First-principles data

Task: estimate the DFT (r2SCAN) result for the (110) surface of Li2Pt3Cu2 (Ibam).
Answer: surface energy per unit area 1.1 J/m2

Task: estimate the HSE06 with spin-orbit coupling result for the lithium copper indium sulfide LiCuIn2S4 (I-4, #82).
Answer: calculated E_gap 2.0 eV

Q: What does HSE06+D3 give for ScSbO2S (Pnma, #62)?
A: The net magnetic moment μ is 0.0 μ_B/atom.

Q: What does DFT (r2SCAN) give for the (310) surface of intermetallic MgZrRu2 (Fm-3m, #225)?
A: The surface energy per unit area is 2.0 J/m2.

Q: What does DFT (r2SCAN) give for ordered W3Ge0.5Si0.5 (P4mm, #99)?
A: The net magnetic moment μ is 0.0 μ_B/atom.

Q: What does r²SCANh give for the strontium zinc scandium oxide SrZn7Sc16O32 (P-43m, #215)?
A: The E_form is -3.3 eV/atom.

Q: What does DFT (r2SCAN) give for the (100) surface of europium nickel arsenide EuNi2As2 (P4/nmm, #129)?
A: The surface energy per unit area is 0.9 J/m2.

Q: What does DFT (r2SCAN) give for Sc2Co5NiB (I4mm)?
A: The ρ is 7.16 g/cm³, the cohesive energy per atom is 4.97 eV/atom and the electronic density of states at the Fermi level N(EF) is 0.614 per eV per atom.

Task: estimate the RPBE result for the (111) surface of Pt6CuGa (Fm-3m) (remark: on the Pt3Cu side of (111), nearest to Pt).
Answer: Ea(H2(g) dissociative adsorption, RPBE) 0.14 eV and transition-state energy ETS for dissociative adsorption of H2 with the RPBE functional 0.14 eV

Task: estimate the DFT (r2SCAN) result for the (110) surface of intermetallic Ca4Pt7Ga6 (Im-3m, #229).
Answer: surface energy per unit area 1.2 J/m2

Task: estimate the r²SCAN+rVV10 result for the (010) surface of intermetallic BaGa (Cmcm, #63).
Answer: surface energy per unit area 0.4 J/m2

Q: What does HSE06, as a correction to r²SCAN+rVV10 give for the (100) surface of NiGeO4 (Pnma, #62)?
A: The ionisation energy calculated with HSE06 is 9.35 eV and the E_vac − E_CBM (HSE06, most stable face) is 7.05 eV.

Q: What does DFT (r2SCAN) give for NaTi4W18Bi4 (P4/mmm)?
A: The E_form is -0.1 eV/atom.

Task: estimate the DFT (r2SCAN) result for the (10-12) surface of Hf2AlN MAX phase.
Answer: surface energy per unit area 2.0 J/m2

Q: What does DFT (r2SCAN) give for the titanium nitride Ti5N4 (C2/c, #15)?
A: The ρ is 5.20 g/cm³, the cohesive energy per atom is 6.54 eV/atom and the electronic density of states at the Fermi level N(EF) is 0.361 per eV per atom.

Task: estimate the DFT (r2SCAN) result for the lithium platinum gallium silicide Li2Pt2Ga3Si (P-4m2, #115).
Answer: ρ 9.55 g/cm³, ΔE vs. competing phases 72 meV per atom, cohesive energy per atom 4.04 eV/atom and electronic density of states at the Fermi level N(EF) 0.17 per eV per atom